Computed values

Compound; System; Functional; Remark; Result
a shorted capacitor of tetragonal (P4mm) PbTiO3 (001) between Pt(001) electrodes; 17 cation planes thick, ending in PbO, fcc Pt strained to fit the film, abrupt single-domain model, with Ba in place of all the outermost cations at its top interface, polarized toward the top interface, planes counted from the interface that the polarization points away from; r2SCAN+rVV10; not checked against measurements; "avg. cation Bader charge, cation plane no. 7 1.43 e; avg. cation Bader charge, cation plane no. 8 2.30 e; avg. cation Bader charge, cation plane no. 9 1.43 e; avg. cation Bader charge, cation plane no. 10 2.30 e; avg. cation Bader charge, cation plane no. 11 1.43 e; avg. cation Bader charge, cation plane no. 12 2.30 e"
a shorted capacitor of polar (Pca21) Hf0.5Zr0.5O2 (001) between Au(110) electrodes; 8 cation planes thick, ordered alloy, fcc Au strained to fit the film, abrupt single-domain model, polarization counted from cubic fluorite, planes counted from the interface that the polarization points away from; r2SCAN+rVV10; "not checked against measurements; the electrode is strained by up to 6.0%; an electrode reconstructed"; "avg. cation Bader charge, cation plane no. 7 2.67 e; avg. cation Bader charge, cation plane no. 8 2.55 e"
ferroelectric Pca2_1 HfO2(001) film sandwiched between W(110) electrodes under short-circuit conditions; 8 cation planes thick, bcc W strained to fit the film, abrupt single-domain model, polarization counted from cubic fluorite, polarized from bottom to top, with one O moved from the film's outermost layer into the electrode at the top interface, one per 79 Å², neutral cell, planes counted from the interface that the polarization points away from; r2SCAN+rVV10; not checked against measurements; "avg. cation Bader charge, cation plane no. 7 2.65 e; avg. cation Bader charge, cation plane no. 8 2.20 e"
ferroelectric Pca2_1 HfO2(001) film sandwiched between Pt(110) electrodes under short-circuit conditions; 8 cation planes thick, fcc Pt strained to fit the film, abrupt single-domain model, polarization counted from cubic fluorite, polarized from bottom to top, with one O moved from the film's outermost layer into the electrode at the top interface, one per 79 Å², neutral cell, planes counted from the interface that the polarization points away from; r2SCAN+rVV10; "not checked against measurements; the electrode is strained by up to 6.2%; an electrode reconstructed; the defect may be spread over several sites"; "avg. cation Bader charge, cation plane no. 7 2.65 e; avg. cation Bader charge, cation plane no. 8 2.46 e"
ferroelectric o-phase (Pca21) ZrO2 (001) layer between two grounded Ti-terminated TiN (111) contacts; 8 cation planes thick, rock-salt TiN strained to fit the film, abrupt single-domain model, polarization counted from cubic fluorite, with 1/2 N added for each outermost cation at its top interface, polarized toward the top interface, planes counted from the interface that the polarization points away from; r2SCAN+rVV10; not checked against measurements; "avg. cation Bader charge, cation plane no. 7 2.55 e; avg. cation Bader charge, cation plane no. 8 2.36 e"
wurtzite-type Al0.86Sc0.14N(0001) capacitor with Nb-terminated NbN(111) electrodes at zero bias; 8-cation-layer monodomain film, minority cations ordered in zigzag chains, sharp interfaces, NaCl-type NbN electrodes strained to the film lattice, layer index increasing in the direction of the polarization; r2SCAN+rVV10; not checked against measurements; "avg. cation Bader charge, cation plane no. 7 2.32 e; avg. cation Bader charge, cation plane no. 8 1.85 e"
short-circuited metal-insulator-metal stack (metal: Pd(001), insulator: wurtzite AlN(0001)); tFE = 8 cation layers, Pd (fcc) strained to the FE, abrupt interfaces, single domain, P pointing toward higher layer numbers; r2SCAN+rVV10; not checked against measurements; "avg. cation Bader charge, cation plane no. 7 2.39 e; avg. cation Bader charge, cation plane no. 8 2.31 e"
ferroelectric Pca2_1 Hf0.5Zr0.5O2(001) film sandwiched between W(110) electrodes under short-circuit conditions; 8 cation planes thick, ordered alloy, bcc W strained to fit the film, abrupt single-domain model, polarization counted from cubic fluorite, with V in place of all the outermost cations and 1/2 O added for each outermost cation at its top interface, polarized away from the top interface, planes counted from the interface that the polarization points away from; r2SCAN+rVV10; not checked against measurements; "avg. cation Bader charge, cation plane no. 7 2.66 e; avg. cation Bader charge, cation plane no. 8 2.30 e"
shorted ZrN/Hf0.5Zr0.5O2/ZrN ferroelectric capacitor (Pca21 film, all layers (001)-oriented); 8 cation planes thick, ordered alloy, rock-salt ZrN strained to fit the film, abrupt single-domain model, polarization counted from cubic fluorite, polarized from bottom to top, with one O moved from the film's outermost layer into the electrode at the bottom interface, one per 53 Å², neutral cell, planes counted from the interface that the polarization points away from; r2SCAN+rVV10; "not checked against measurements; the defect may be spread over several sites"; "avg. cation Bader charge, cation plane no. 7 2.65 e; avg. cation Bader charge, cation plane no. 8 2.38 e"
wurtzite-type Zn0.67Mg0.33O(0001) capacitor with N-terminated HfN(111) electrodes at zero bias; 8-cation-layer monodomain film, minority cations ordered in zigzag chains, sharp interfaces, NaCl-type HfN electrodes strained to the film lattice, layer index increasing in the direction of the polarization; r2SCAN+rVV10; "not checked against measurements; an electrode reconstructed"; "avg. cation Bader charge, cation plane no. 7 1.41 e; avg. cation Bader charge, cation plane no. 8 1.40 e"
ferroelectric o-phase (Pca21) Hf0.5Zr0.5O2 (001) layer between two grounded Ti-terminated TiN (111) contacts; 8 cation planes thick, ordered alloy, rock-salt TiN strained to fit the film, abrupt single-domain model, polarization counted from cubic fluorite, with Zr in place of all the outermost cations at its top interface, polarized toward the top interface, planes counted from the interface that the polarization points away from; r2SCAN+rVV10; not checked against measurements; "avg. cation Bader charge, cation plane no. 7 2.63 e; avg. cation Bader charge, cation plane no. 8 1.88 e"
short-circuited metal-insulator-metal stack (metal: Pt(111), insulator: wurtzite Al0.67Sc0.33N(0001)); 8 cation planes thick, ordered alloy with zigzag chains of the rarer cation, fcc Pt strained to fit the film, single domain, with In in place of all the outermost cations at its top interface, polarized toward the top interface, planes counted from the interface that the polarization points away from; r2SCAN+rVV10; not checked against measurements; "avg. cation Bader charge, cation plane no. 7 2.23 e; avg. cation Bader charge, cation plane no. 8 1.40 e"